Computed values

At the r2SCAN level, V_Ni× in ZnNiPr in P6̄2m (Wyckoff position 2d (1/3, 2/3, 0.5), Ni-rich conditions) shows a formation energy of 0.3 eV. According to r2SCAN, the (101̄1) surface plane of Ga₂ZnIrSc₄ in R3̄m (terminated by half a plane of Zn over Sc) has an outer atoms move out from slab middle (Zn) of -0.12 Å. At the r2SCAN+U level, the (010) surface plane of Na₂VO₈P₂ in P2₁/c (terminated by O over Na) shows a surface energy of 0.4 J/m2. According to r2SCAN, the (010) surface plane of CrB-type YSi (terminated by Y over Si) has a surface energy of 1.1 J/m2. According to r2SCAN+rVV10, the (011̄) surface plane of In₂SiS₃ in P1̄ (terminated by In over InS) has an outer atoms move out from slab middle (In) of -0.29 Å. According to HSE06, Al on Si's site next to Mg on Si's site in α-quartz SiO2 in P3221 (remark: Al_Si–Mg_Si(-3) may not be converged) has a binding energy (positive if they attract) (Fermi level at the conduction band's bottom) of -2.19 eV. At the r2SCAN level, the (001) surface plane of Zn₃Hf₂Mg in P4/mmm (terminated by Zn over Hf, Zn and Hf) shows a work function of 3.8 eV. At the r2SCAN level, the (0001) surface plane of ZnRh₄Sc₃ in R3̄m (terminated by Zn over Rh) shows a work function of 4.5 eV.